WVO4 in Cmmm / DFT (LDA) / average DOS within approximately ±0.2 eV of the Fermi level 0.546 states/eV per atom